Calculated properties

Q: What does vdW-DF-cx give for the (100) surface of MgLa2Y [I-4m2] (12.3 Å film) (remark: doubtful: it includes the strain energy of another functional's geometry)?
A: The γ_surf is 1.1 J/m2.